Calculated properties

- ordered In0.5Al0.5P (P3m1), (0001) plane strained biaxially by -0.5%: GFN1-xTB (tight binding) cell volume per atom 24 Å³/atom
- ScBi2S4I (P4/mmm): PBEsol cell volume per atom 33 Å³/atom